Simulation summary

r2SCAN+rVV10 gives the etch step (*N)SiCl3 + HCl(g) + H2O(g) → *NH + H2O(g) + SiCl4(g) (HCl breaking the last Si-N back bond, with H2O as the proton's relay; once the site has reacted with 2 HCl) on β-Si3N4(0001) with a mixed termination of 6.0 NH and 6.0 Cl per nm² (in-plane cell area of 1.50 nm²) (remark: includes the strain of a crowded layer) a newly formed N–H bond distance in the product state of 1.01 angstrom.